DFT results

crystal	space group	functional	volume [Å³ per atom]
Ca2MnO6Pb	I4/m	DFT (PBEsol)	12.0